Q: What does SevenNet-0 (machine-learned potential) give for SrGeF6 (R-3)?
A: The volume per atom is 17.3 Å^3/atom.

Task: estimate the SevenNet-0 (machine-learned potential) result for Pt2MnSc (P4/mmm) ((001) in-plane biaxial strain of -1.2%).
Answer: volume per atom 16.2 Å^3/atom